First-principles data

[PET-OMat-S (machine-learned potential)] Zr2Ir3Cd2 in #166, +2.4% uniaxial strain along [1-100], other dimensions held: lowest Γ-point phonon frequency excluding acoustic modes (imaginary reported as negative) = 59.96 cm⁻¹
[PBEsol] ZnWF6 in #148: formation energy from the elements = -2.21 eV atom⁻¹
[HSE06] ordered Mg0.25Zn0.75GeAs2 in #1, on the lattice of MgZn3Si4As8 (remark: without LO-TO splitting): ω_max(Γ) = 336 cm⁻¹
[HSE06] HgBeC4N4S4 in #82: theoretical minimum vertical band gap = 3.988 eV, hole effective mass (harmonic mean over directions) = 2.797 m₀
[rVV10] AuCuAl2Se4 in I-4, +1.12% shear strain between [100] and [001]: theoretical minimum vertical band gap = 0.482 eV
[PBEsol] TiZr5 in #12: atomic volume = 21.1 Å3/atom
[r2SCAN] Ga3BN2As2 in #8: lattice constant a = 12.78 Å, b-axis length = 3.449 Å, unit-cell edge length c = 5.962 Å, ρ_calc = 5.660 g/cm3, ⟨dNN⟩ = 1.910 Å, β (conventional cell) = 117.4 deg
[vdW-DF-cx] Rh3P3I5Cl in #157 (remark: doubtful: it includes the strain energy of another functional's geometry): formation energy from the elements = -0.53 eV atom⁻¹
[OFR2] Ga3Al4N7 in R3m: electron band mass = 0.24 m₀
[LDA] AgMnInSe3 in P1: theoretical electronic band gap = 0.16 eV
[PBEsol] HgGa4Sb4S in R3m (remark: without LO-TO splitting): ω_max(Γ) = 329 cm⁻¹
[r2SCAN] Zr3N4 in R-3m, -0.8% biaxial strain in the (0001) plane: E(ε) − E(0) = 2.496 meV per atom, mean in-plane stress σ∥ (positive = tensile) = -3.881 GPa
[LDA] Na2LiAgBe4Sb4 in #12: hole effective mass (harmonic mean over directions) = 0.380 m₀
[PBEsol] Sc2AlN3 in #12 (remark: doubtful): ⟨ε∞⟩ = 9.661, orientationally averaged refractive index in the long-wavelength limit = 3.108
[PBEsol] Cr7Ge in #200, -1% biaxial strain in the (001) plane: theoretical electronic band gap = 0.00 eV
[r2SCAN] Mo2Cr3Fe in R-3m, at 12 GPa: lowest Γ-point phonon frequency excluding acoustic modes (imaginary reported as negative) = 142.3 cm⁻¹
[r2SCANh] MgPbZnSe3 in P3m1, on the lattice of MgHgZnSe3: theoretical electronic band gap = 1.72 eV
[r2SCAN+SOC] Mo3W2Al in #123: average DOS within approximately ±0.2 eV of the Fermi level = 0.911 states/eV per atom
[r2SCAN+SOC] Sr4SnTe5 in #139 (remark: doubtful: it includes the strain energy of another functional's geometry): formation energy from the elements = -1.66 eV atom⁻¹
[PBEsol] InAlGa2Sb4 in Amm2: atomic volume = 30.2 Å3/atom
[r2SCAN] Cs3RbAu2P2 in Pm: lowest Γ-point phonon frequency excluding acoustic modes (imaginary reported as negative) = 30.09 cm⁻¹
[PBEsol] CsKLiBi in #160: C44 = 3.36 GPa, VRH Poisson's ratio = 0.235, polycrystalline longitudinal sound velocity = 1.916 km/s, transverse wave speed cT in a polycrystalline solid = 1.127 km/s, Debye temperature derived from elastic moduli = 106.8 K
[LDA] ScZnGaO4 in #74: theoretical electronic band gap = 2.66 eV
[r2SCAN] PdGeTe in #31: average DOS within approximately ±0.2 eV of the Fermi level = 0.333 states/eV per atom, polarization-averaged intraband plasma energy = 3.147 eV, orientationally averaged ρλ figure of merit = 27.81 10⁻¹⁶ Ω m²
[HSE06] Ti2ZnN in #194 (remark: without LO-TO splitting): ω_max(Γ) = 627 cm⁻¹
[r2SCAN] ordered NiGa0.5Al0.5 in #225: theoretical electronic band gap = 0.00 eV
[HSE06] IrNiSn4 in #123 (remark: without LO-TO splitting): ω_max(Γ) = 193 cm⁻¹
[r2SCAN] KB2SbO6 in R-3 (remark: doubtful): hole effective mass (harmonic mean over directions) = 3.163 m₀
[r2SCAN] MoTaNb2C2 in #156: ρ(300 K) = 22.3 μΩ-cm
[r2SCAN] Ti2NbSi2 in #127, -1.5% uniaxial strain along [110] (remark: without LO-TO splitting): ω_max(Γ) = 481 cm⁻¹
[PET-MAD-S 1.6 (machine-learned potential)] ordered W0.5Mo0.5Si1.75Ge0.25 in #107, at 3 GPa: lowest Γ-point phonon frequency excluding acoustic modes (imaginary reported as negative) = 152.3 cm⁻¹
[LDA] WMo2Cr in F-43m, -0.75% biaxial strain in the (001) plane (remark: without LO-TO splitting): ω_max(Γ) = 268 cm⁻¹